Measurements on Cu2MgSnS4 (I-42m) find a band gap of 1.6 eV. We ran HSE06 on Cu2MgSnS4 [I-42m] and found that its theoretical smallest direct gap is 1.51 eV.

We ran r²SCAN on LaAu2InO4 [#19] and found that its magnetization M is 0.00 μB per atom.